First-principles data

Formula  Symmetry  Case  Theory  Remark  ΔE<sub>B</sub>(Zn 2p) relative to the perfect crystal [eV]  Initial-state term of ΔE<sub>B</sub>(Zn 2p) (defective minus perfect crystal) [eV]  Core-hole screening component of the zinc 2p XPS chemical shift vs. the defect-free crystal [eV]
Ga1 In1 O4 Zn1  P2/m, no. 10  antisite Zn on the Ga sublattice neighboring an O-site vacancy, Ga and Zn ordered in rows, charge +1, on the O site with 2 Ga at 1.88 to 2.15 Å and 2 Zn at 1.97 Å, atom: Zn with 4 O at 1.94 to 2.08 Å, part of the defect  r2SCAN ΔSCF  such values missed their lab check, which had only other elements  0.79  1.00  -0.21